* CsYZnTe3 (space group Cmcm): r²SCAN+rVV10 shifted to the HSE06 gap long-wavelength refractive index 2.52, optical dielectric constant 6.35, refractive index n (λ = 589 nm) 2.79, optical birefringence (λ → ∞) 0.165, birefringence value (Δn) at λ = 589 nm 0.294, direct optical absorption onset E_onset at 1 μm⁻¹ 2.29 eV
* La2Cu3Zn5 (space group P-4m2): DFT (r2SCAN) Cu–Cu nearest-neighbor distance 2.45 Å, shortest Cu–Zn distance 2.45 Å, Zn–Zn nearest-neighbor distance 2.55 Å, shortest La–Cu distance 3.22 Å
* MgTiPt2Sb2 (space group I-42d): DFT (r2SCAN) shear modulus 56.2 GPa, elastic modulus (E) 147 GPa, ν 0.31, calculated density 9.64 g/cm3, bulk modulus of elasticity 127 GPa, universal elastic anisotropy index 0.17
* Ag(AsF6)2 (space group P-1): r²SCAN+rVV10 shifted to the HSE06 gap refractive index at 41° from [001] at a wavelength of 589 nm 1.48, index of refraction at 21° to the b-axis for a wavelength of 589 nm 1.59, refractive index at 49° from [001] at a wavelength of 589 nm 1.61